According to r2SCAN+rVV10, the reaction Si-O + NH3 → Si-NH2 + H-O of one molecule with one Si-O bond in non-crystalline SiOCN with 11 atom % H (represented by Si40O40N18C10H14) (a single typical 1.62 Å bond between the attacked Si (bound to 3 O, 1 N) and the leaving O (bound to 2 Si, bond angle 120°)) (remark: this method missed its lab check on reaction energies; the glass is a bond-switching model; the attacked bond doesn't fully break) has a ΔG_r (T = 25 °C, p_i = 1 bar for every gas) of 2.10 eV, a ΔG_r (T = 400 °C, p_i = 1 bar for every gas) of 2.73 eV and a ΔG_r (T = 900 °C, p_i = 1 bar for every gas) of 3.52 eV.

According to transition-state theory on ωB97M-V//r2SCAN+rVV10 with a CCSD(T) cluster correction, the reaction O-Sn(NMe2)3* + H2O + H2O → O-Sn(NMe2)2(OH)* + HNMe2 + H2O (co-reactant's ligand exchange; following O-H* + Sn(NMe2)4 → O-Sn(NMe2)3* + HNMe2; the grafted Sn is bonded to one O of the surface) on α-cristobalite SiO2(101) terminated by 4.9 non-geminal single silanol groups per nm² (in-plane supercell area 1.63 nm²) (remark: r2SCAN+rVV10 missed its lab check on barriers; the products lie above the transition state) has a log10 k_ads→TS (k in s⁻¹) at 100 °C of 8.5, a log10 k_ads→TS (k in s⁻¹) at 200 °C of 9.2, a log10 k_ads→TS (k in s⁻¹) at 300 °C of 9.6 and a log10 k_ads→TS (k in s⁻¹) at 400 °C of 9.9.

At the DFT (r2SCAN) level, the Si-C pair (Si on Cu's site and interstitial C) in Cu in Fm-3m (108-site supercell) (remark: not checked against measurements) shows a binding energy E_b in the most energetically favorable arrangement identified (positive values indicate attraction) of 0.081 eV.

According to DFT (r2SCAN), an In atom (bonded to 5 O; 3.96 Å from the defect) at interstitial H (charge -1; as H on metal; nearest metals Ga at 1.5 Å, Ga at 3.2 Å and In at 4.0 Å) in low-density a-InGaZnO4 (ρ = 4.75 g/cm³) (remark: such values missed their lab check, which had only other elements; a learned potential made the glass; usually not the lowest form at this charge) has a C_Q(¹¹⁵In) of -201 MHz and an EFG asymmetry parameter η of 0.78.

At the B3LYP-D4/C-PCM level, the aqueous cleavage of the Ga-O bond of Ga(OH)2(H2O)-OIn(OH)2(H2O) (a cluster model of an oxide of In, Ga, Zn or Sn, such as IGZO or ITO) by oxalic acid (3 extra explicit H2O, [etchant] = 1 M, incoming ligand coordinates to the metal first) (remark: this method missed its lab check; the metal has fewer neighbors than in many solids, so may react far more easily than its film; the metal may hold too few waters; ωB97M-V's barriers on metals are below measured ones; forms with a further bridge, which can be much lower, were left out) shows a G(top) − G(bottom) at 25 °C for the two points that set the ωB97M-V barrier of 40.6 kJ/mol.

At the PBEsol on r2SCAN+rVV10 geometries level, a free-standing (111) film of 8 cation layers cut from monoclinic (P21/c) HfO2 (in-plane lattice relaxed, with areas as cut, bare) (remark: not checked against measurements) shows a surface energy σ (mean of both faces) of 1.37 J/m2, an energy with respect to the bulk monoclinic (P21/c) phase of 259.2 meV per cation and an absolute vacuum-level difference between the two surfaces of 0.00 eV.

According to DFT (r2SCAN), Cl-substituted beta-Ga2O3 (C2/m, O-site fraction 1.11%, dopant concentration 6.3×10²⁰ cm⁻³) (periodic array of neutral dopants, site beside 3 Ga (1 of them tetrahedral), at the undoped r2SCAN lattice, no spin-orbit coupling) (remark: the same calculation in HSE06 missed its lab check) has a calculated electron-induced band gap change in the pristine host (jellium model, equal carrier density) of -0.008 eV, an increase in the absorption threshold energy on adding the same number of electrons to the undoped host in jellium of 0.840 eV, an electron optical effective mass (undoped host, same electron concentration, jellium background) of 0.389 m_0 and a Drude plasma frequency of the pristine host with the same electron concentration and a uniform compensating background of 1.50 eV.

At the r2SCAN+rVV10 level, the reaction [C6H5N]H* + WF6 → [C6H5N]WF5* + HF at a full inhibitor layer of aniline (bound by aniline → C6H6N* + ½ H2; 4.5 per nm²), less one molecule per cell, on clean TiN(100) surface (in-plane cell area 1.78 nm²) shows a H–F distance between the reacting atoms in the transition state of 1.01 Å, a W–N distance between the reacting atoms in the transition state of 1.99 Å, a N–H distance between the reacting atoms in the transition state of 1.51 Å and a W–F distance between the reacting atoms in the transition state of 2.48 Å.

According to HSE06 on r2SCAN geometries, the coherent (111) twin boundary with cations at the boundary plane in lead sulfide (PbS) in No. 225 (image separation of 31 Å) (remark: not checked against measurements; a shift away from the gap comes only from the repetition) has a calculated BGN of -0.021 eV, a ΔE_VBM (E_VBM minus that of the perfect crystal) of -0.048 eV and an E_CBM − E_CBM(perfect crystal) of -0.027 eV.

At the HISS level, near-interfacial V_O defect with one N atom added, a-Al2O3 on a-InGaZnO4 (distance from interface 2 into the amorphous InGaZnO4: 1.6 Å) (remark: one site in one model; includes a wider rearrangement of the stack; a lower structure may be missing; an unsure charge correction; not checked against measurements) shows a nitrogen binding energy (positive when bound, relative to the free atom) for E_F at the top of the valence band of amorphous InGaZnO4 of 5.00 eV and a binding energy of N relative to a free N atom (positive if bound), Fermi level at midgap of amorphous InGaZnO4 of 1.79 eV.

According to transition-state theory on r2SCAN-D4//PBE0-D3(BJ), the gas-phase reaction AlH2(OiPr) → AlH3 + Me2CO (remark: not checked against measurements; the saddle lies below the separated products) has a log10[k∞(200 °C)/s⁻¹] of -2.8, a log10[k∞(300 °C)/s⁻¹] of 0.7 and a log10[k∞(400 °C)/s⁻¹] of 3.2.

According to r2SCAN+rVV10 on rescaled PBEsol geometries, the (3 3 -1) face of ruthenium aluminide (RuAl) in No. 221 (unreconstructed vicinal with (110) terraces, next-to-lowest-energy edge termination in PBEsol with chemical potentials halfway between their limits, least coordinated site 7-coordinate Ru, 0.5 Al missing per repeat compared with bulk and terraces) (remark: not checked against measurements; run without spin, though a magnetic state lies lower) has a surface energy σ (chemical potentials midway between the pure elements' limits) of 3.32 J/m2.

According to ωB97M-V/C-PCM//B3LYP-D4, the aqueous oxidation of the Ge-Si bond of Ge(OH)2F-SiH3 (a cluster model of SiGe) by peracetic acid (3 further explicit waters, etchant at 1 mol/L, multistep oxidation) (remark: this method missed its lab check; a lower path may exist; ωB97M-V's barriers for Ge and SiGe are far above those from measured etch rates) has a Gibbs free energy of activation ΔG‡ at 25 °C for the greatest climb from the reactants or any previously reached minimum of 77.4 kJ/mol and a log10 of the pseudo-first-order Eyring rate constant per bond in s⁻¹ at 25 °C and 1 mol/L etchant of -0.8.

At the HSE06 (relaxed in HSE06) level, interstitial hydrogen in amorphous indium gallium zinc oxide (In:Ga:Zn = 5:1:3) (remark: a learned potential made the glass; not checked against measurements; the RPA puts such levels lower in energy; some of its traps are shallow in r2SCAN, and may ionise in a larger cell) shows a standard deviation among sites of the thermodynamic charge transition level (+1/-1) of 0.18 eV and a SD of the (+1/-1) CTL over sites, with any downhill hop taken in both charge states of 0.21 eV.

According to DLPNO-CCSD(T)/CBS//B3LYP-D4 plus ωB97M-V/SMD solvation, the aqueous-phase reaction of OH⁻ with Si(OH)3-SiH3 (Si cluster model) that breaks the Si-Si bond (microsolvated by 2 extra waters, 1 mol/L etchant, associative route) (remark: this method missed its lab check) has a Gibbs free energy of the reactant complex relative to the separated reactants at 25 °C of -26.7 kJ/mol, a ΔG‡(TS1) vs. separated reactants (Si–O formation + H transfer, 25 °C) of 24.7 kJ/mol, a ΔG of the first intermediate (adduct) vs. separated reactants at 25 °C of 1.7 kJ/mol, a Gibbs energy change from the separated reactants to transition state 2 (Si–Si bond scission) at 25 °C of 7.4 kJ/mol, a G_rel of intermediate 2 after bond scission and attachment of a new group to the center (25 °C, reference: separated reactants) of -29.8 kJ/mol and a Gibbs free energy change at 25 °C from the isolated reactants to the third transition state (transfer of hydrogen) of -24.2 kJ/mol.

According to DD-RSH-CAM, a substitutional C impurity at the Sb site in zinc-blende aluminum antimonide (remark: this method missed its lab check) has a most positive thermodynamically stable charge state of 0.00 e and a lowest stable charge state q of -1 e.

According to ωB97M-V//ωB97X-D3(BJ), the gas-phase dissociative ionization e⁻ + CH2FCF2 → CH2=CF2 + F⁺ + 2 e⁻ (parent molecule: 1,1,2-trifluoroethyl radical) (remark: not checked against measurements) has an E_th (thermochemical, 0 K) of 19.39 eV.

At the PBE0-D3(BJ) level, the gas-phase reaction SiMe3(NiPr2) → SiHMe3 + iPrN=CMe2 (remark: not checked against measurements) shows a ΔH‡ (298 K), one step of 313.8 kJ/mol and a single-step entropy of activation, ΔS‡, at 298 K and 1 bar of -12 J/(mol K).

At the HSE06 on r2SCAN geometries level, an In atom (bonded to 6 O at 2.08 to 2.45 Å) in a-In–Ga–Zn–O with cation ratio In:Ga:Zn = 2:1:2 (defect-free, melt-quenched sample 1) (remark: such values missed their lab check, which had only other elements; a learned potential made the glass) shows a C_Q(¹¹⁵In) of 210 MHz.

According to PBEsol on rescaled r2SCAN geometries, an excess hydrogen atom in a-Pd80Si20 (averaged over supercells, no ZPE correction) (remark: the same calculation in r2SCAN missed its lab check on diffusion barriers; a learned potential made the glass) has a lowest site solution energy per atom referenced to gaseous H2 of -0.34 eV.

At the rev-vdW-DF2 level, the surface step HCOOH* + O* → HCOO* + OH* on the (111) face of molybdenum (remark: this method missed its lab check) shows an energy barrier measured from the isolated adsorbed reactants of 0.01 eV.

At the scalar-relativistic ωB97M-V level, the beryllium–calcium neutral-atom pair in isolation (lowest electronic state found, classical scattering, repulsive part of the potential, vs. center-of-mass energy) (remark: not checked against measurements) shows a momentum-transfer cross section at 100 eV of 1.95 Å², a momentum-transfer cross section at 300 eV of 0.926 Å², a momentum-transfer cross section at 1000 eV of 0.355 Å² and a momentum-transfer cross section at 3000 eV of 0.128 Å².

According to RPBE ΔSCF on r2SCAN+rVV10 geometries, an N atom (bonded to 2 H and C, and to Al of the surface) of intact adsorbed tBuNH2 on clean NiAl(110) surface (adsorbate coverage of 1.08 per nm²) (remark: its lab check passed, but had no case like this) has a BE(N 1s) relative to the Fermi edge with single-line experimental calibration of 399.87 eV.

At the PBE0-D3(BJ) level, the gas-phase reaction Ga(Me-amd) → Ga + Me-amd (Me-amd: N,N'-dimethylacetamidinato) (remark: not checked against measurements) shows a bond dissociation enthalpy at 298 K of 343.0 kJ/mol and a reaction entropy at 298 K and 1 bar of 119 J/(mol K).